formula  case  theory  remark  bond length d(I-Ti) [angstrom]  min. I-Zr bond length (to surface) [angstrom]  d_max(I–Zr_surf) [angstrom]  height h above the top non-H atom of the adsorbate-free slab [angstrom]
ZrO2(-111) (monoclinic, clean surface)  I atom (in I3Ti; bonded to Ti, and to 2 Zr of the surface) of reacted TiI4 (split into I3Ti (on O and Zr) and I (on Zr)), coverage 0.75 per nm²  r2SCAN+rVV10  other products may be lower  2.94  3.19  3.33  1.5